r²SCAN+rVV10 predicts that the reaction HfCl4 → HfCl3* + Cl* at a full inhibitor layer of (dimethylamino)trimethylsilane (bound by SiMe3(NMe2) → SiC5H14N* + ½ H2; 1.9 per nm²), less one molecule per cell, on bare Ir(111) (1.59 nm² cell) has a net Bader charge of the reacting Ir atom at the TS of 0.13 e, a net Bader charge of the reacting Hf atom at the TS of 2.25 e and a net Bader charge of the reacting Cl atom at the TS of -0.51 e.